Computed values

YI3, two-dimensional (2D) nanosheet by HISS -> ionization potential 6.69 eV
MnFe2Co3 (010) (Cmmm), 4.0 Å thick by PBEsol+SOC -> work function 4.96 eV
Ga3Al2P3Sb2 (Cm), As substituting for P (As_P) (site 2 of 2), substitution level 1/9 by GAM (remark: doubtful: it includes the strain energy of another functional's geometry) -> substitution energy 0.14 eV
Al5Se8, slab model of the (001) surface, t ≈ 10 Å, outermost Se atoms replaced with S by LDA -> density of states within about 0.2 eV of the Fermi level 0.269 states/eV per atom